{"formula": "an O vacancy with 2 N in place of 2 O beside it near the interface of amorphous Al2O3 on amorphous SiO2", "case": "1.2 Å into the amorphous Al2O3 from interface 1", "xc": "HISS", "remark": "one site in one model; the glass itself may hold the carrier; includes a wider rearrangement of the stack; the same calculation in HSE06 missed its lab check", "(+2/+1) charge transition level above the a-Al2O3 VBM [eV]": 0.62}